Simulation summary

We ran DFT-PBEsol on GaMo4Te4Se4 (F-43m) ((001)-plane biaxial strain: +0.75%) (remark: doubtful: the smearing may have much effect on the result) and found that its degree of spin polarisation around EF is -6.13 % and its max. atomic spin moment ms is 0.152 μB.